Calculated properties

PET-OMat-S (machine-learned potential) gives CuNiGe3O8 [Cm] ((100)-plane biaxial strain: -2.25%) (remark: without LO-TO splitting) an ω_max(Γ) of 718 cm^-1.

GGA-PBEsol gives BiAlO3 [R-3c] a cell volume per atom of 10.7 Å³/atom.